Computed values

Crystal	Space group	Functional	Elastic stiffness constant C33 [GPa]	Elastic stiffness constant C44 [GPa]	ν (Hill average)
rhombohedral Au1 In1 S2	No. 166	DFT-LDA	270.1	5.09	0.404